DFT results

| Formula | Symmetry | System | Method | Remark | Result | experiment |
|---|---|---|---|---|---|---|
| CoNi₂Al₆ | P3̄m1 | - | PBE | - | mean density of states in a window of roughly ±0.2 eV centred on EF 0.560 states/eV per atom | - |
| AgBiAsI | Pm | 1.5 GPa | PBE | - | mean density of states in a window of roughly ±0.2 eV centred on EF 0.262 states/eV per atom | - |
| TiWSi₄ | Amm2 | under uniaxial strain of -1.2% in the [001] direction | r2SCAN | - | mean density of states in a window of roughly ±0.2 eV centred on EF 0.492 states/eV per atom; elastic strain energy 1.030 meV atom⁻¹; applied uniaxial stress (σ > 0 for tension) -2.272 GPa | - |
| InBi | P4/nmm | under uniaxial strain of +2.4% in the [001] direction | PBE | - | mean density of states in a window of roughly ±0.2 eV centred on EF 0.273 states/eV per atom; ⟨vF⟩ 6.527 10⁵ m/s; elastic strain energy 1.002 meV atom⁻¹; applied uniaxial stress (σ > 0 for tension) 0.455 GPa | - |
| MgLa₂WO₆ | R3̄ | under biaxial strain of +2.4% in the (112̄0) plane | PBE | - | mean density of states in a window of roughly ±0.2 eV centred on EF 0.583 states/eV per atom; elastic strain energy 10.08 meV atom⁻¹; avg. in-plane stress (+ = tension) 4.902 GPa | - |
| Cs₂AuPBr₆ | P4/mmm | using the Cs₂AuPI₆ cell parameters | PBEsol | doubtful: the k-mesh, or the interpolation on it, may be too coarse | mean density of states in a window of roughly ±0.2 eV centred on EF 0.184 states/eV per atom | - |
| Cr₂SbTe | P6̄m2 | under biaxial strain of +2.4% in the (0001) plane | r2SCAN | - | mean density of states in a window of roughly ±0.2 eV centred on EF 0.301 states/eV per atom; ⟨vF⟩ 4.703 10⁵ m/s; spin polarization P close to the Fermi level 91.66 %; maximum local spin moment 3.697 μB; elastic strain energy 9.760 meV atom⁻¹; avg. in-plane stress (+ = tension) 2.865 GPa | - |
| Fe₃Ni₂ | C2/m | uniaxially strained by -2.25% along [001], zero transverse strain | PBE | - | mean density of states in a window of roughly ±0.2 eV centred on EF 1.085 states/eV per atom; spin polarization P close to the Fermi level -52.26 %; maximum local spin moment 2.575 μB; elastic strain energy 6.891 meV atom⁻¹; applied uniaxial stress (σ > 0 for tension) -8.473 GPa | unstrained Fe0.6Ni0.4 (alloy, Fm-3m): ordered moment = 2.44 μB (polycrystal, for Fe, 298 K, disordered, neutron scattering) |
| CuSnAl₂S₅ | P3m1 | using the CuGeAl₂S₅ cell parameters | LDA | - | mean density of states in a window of roughly ±0.2 eV centred on EF 0.316 states/eV per atom | - |
| NaNdZr₂O₆ | Fm3̄m | - | LAK | - | mean density of states in a window of roughly ±0.2 eV centred on EF 0.833 states/eV per atom; spin polarization P close to the Fermi level 93.67 %; maximum local spin moment 2.988 μB | - |
| Ta₂MoSi₆ | C222 | - | PBE | - | mean density of states in a window of roughly ±0.2 eV centred on EF 0.298 states/eV per atom | - |
| CuO | Fm3̄m | - | r2SCAN | - | mean density of states in a window of roughly ±0.2 eV centred on EF 0.734 states/eV per atom; ⟨vF⟩ 4.631 10⁵ m/s | - |
| WZrS₃Se | P3m1 | under biaxial strain of -2.4% in the (0001) plane | PBE+D3(BJ) | doubtful | mean density of states in a window of roughly ±0.2 eV centred on EF 0.224 states/eV per atom | - |
| MgScCH | P4/mmm | - | PBEsol | - | mean density of states in a window of roughly ±0.2 eV centred on EF 0.141 states/eV per atom; G_Hill 97.02 GPa; E_Hill 229.6 GPa; elastic modulus C11 248.3 GPa; elastic modulus C12 74.61 GPa; elastic modulus C13 34.32 GPa | - |
| TiTa₇ | P2/m | - | PBE | - | mean density of states in a window of roughly ±0.2 eV centred on EF 1.495 states/eV per atom | - |
| Mn₃FeSi₄ | R3 | - | LDA | - | mean density of states in a window of roughly ±0.2 eV centred on EF 0.987 states/eV per atom; spin polarization P close to the Fermi level -9.23 %; maximum local spin moment 0.374 μB | - |
| CeAlSn | I4₁md | - | PBEsol | doubtful | mean density of states in a window of roughly ±0.2 eV centred on EF 2.585 states/eV per atom | - |
| LiPbGe | P6₃/mmc | - | PBEsol | doubtful | mean density of states in a window of roughly ±0.2 eV centred on EF 0.410 states/eV per atom | - |
| Ba₂TiNbS₆ | P3̄m1 | - | PBE | - | mean density of states in a window of roughly ±0.2 eV centred on EF 0.107 states/eV per atom | - |
| Re₂VS₄Se₂ | - | freestanding sheet, biaxial strain ε∥ = +2% | PBEsol | - | mean density of states in a window of roughly ±0.2 eV centred on EF 0.323 states/eV per atom; elastic strain energy 8.703 meV atom⁻¹; average in-plane stress (tensile positive) 2.508 N/m | - |
| CoNiSi₂ | Pmc2₁ | under biaxial strain of -2.4% in the (001) plane | PBEsol | - | mean density of states in a window of roughly ±0.2 eV centred on EF 0.355 states/eV per atom; elastic strain energy 11.84 meV atom⁻¹; avg. in-plane stress (+ = tension) -6.826 GPa | - |
| HgSnSeTe | P6̄m2 | - | LDA | - | mean density of states in a window of roughly ±0.2 eV centred on EF 0.339 states/eV per atom | - |
| MoReS₂Se₂ | P6̄m2 | under uniaxial strain of +1% in the [11̄00] direction | PBE+D3(BJ)+SOC | - | mean density of states in a window of roughly ±0.2 eV centred on EF 0.434 states/eV per atom; elastic strain energy 1.020 meV atom⁻¹; applied uniaxial stress (σ > 0 for tension) 1.603 GPa | - |
| Ti₅Al₂C₃ MAX phase | - | under biaxial strain of +1% in the (0001) plane | r2SCAN | - | mean density of states in a window of roughly ±0.2 eV centred on EF 0.276 states/eV per atom | - |
| Cr2CGe MAX phase | P63/mmc | - | PBEsol | - | mean density of states in a window of roughly ±0.2 eV centred on EF 0.943 states/eV per atom | - |
| WP | P6₃/mmc | optimized at 2.5 GPa, initially NiAs-type | LDA (VWN) | - | mean density of states in a window of roughly ±0.2 eV centred on EF 0.372 states/eV per atom; ⟨vF⟩ 6.897 10⁵ m/s | - |
| MoReTe₄ | P6̄m2 | 1 GPa | rev-vdW-DF2 | - | mean density of states in a window of roughly ±0.2 eV centred on EF 0.616 states/eV per atom; spin polarization P close to the Fermi level 15.13 % | - |
| Au₃Cu₄ | Imm2 | - | PBE | - | mean density of states in a window of roughly ±0.2 eV centred on EF 0.267 states/eV per atom | - |
| In₃Sb | Pmm2 | - | WC | - | mean density of states in a window of roughly ±0.2 eV centred on EF 0.502 states/eV per atom; ⟨vF⟩ 8.247 10⁵ m/s | - |
| Ti₄Rh₅Ni | P4/mmm | using the Ti₄Co₅Ni cell parameters | optB88-vdW | - | mean density of states in a window of roughly ±0.2 eV centred on EF 0.833 states/eV per atom | - |
| IrNiGe₂ | Pmn2₁ | under biaxial strain of +2% in the (001) plane | PBE | - | mean density of states in a window of roughly ±0.2 eV centred on EF 0.223 states/eV per atom | - |
| Ga2Sb2PAs3 | Cm | - | PBE+D4 | doubtful | mean density of states in a window of roughly ±0.2 eV centred on EF 0.091 states/eV per atom | - |